Calculated properties

formula & symmetry & functional & remark & result \\
\hline
ZrGa3SiTe & P4/nmm & DFT (r2SCAN) & - & width of the photon-energy interval showing hyperbolic behaviour 0.05 eV; chroma √(a*² + b*²) 1; CIE L* 86; a* value 0.00; CIELAB b* 1; minimum principal-axis plasma energy ħω_p,min 2.14 eV \\
ThTiBr8 & I-4 & r2SCAN+rVV10 & - & average volume per atom 34 Å^3/atom \\
Al8 Cu1 Pt3 & P4/mmm, #123 & DFT (r2SCAN) & - & flat-surface absorptance averaged over the solar spectrum 21 %; plasmonic quality factor −ε$_{1}$/ε$_{2}$ at 532 nm 1.89; 532 nm reflectivity 74 %; light transmittance τ$_{v}$ of a layer of thickness 10 nm under daylight illumination 54 %; reflectance contrast between polarisations at 532 nm 11 points \\
Mg(ClO2)2 & P-1 & r2SCAN+rVV10 & without LO-TO splitting & top zone-centre optical mode 929 cm^-1 \\
Ga2 Sr1 Zn2 & I4/mmm, #139 & DFT (r2SCAN) & - & magnetic moment per atom 0.0 Bohr magnetons per atom \\
Hg1 S4 W2 & P$\bar{6}$m2, #187 & r2SCAN+rVV10 & - & magnetic moment per atom 0.0 Bohr magnetons per atom \\
Ag1 Cs2 F6 Tl1 & Fm$\bar{3}$m, #225 & DFT (r2SCAN) & - & average volume per atom 19 Å^3/atom \\
Ruddlesden–Popper Nd$_{2}$Ti$_{2}$O$_{5}$S$_{2}$ & - & DFT (r2SCAN) & - & heat of formation -3.2 eV/atom \\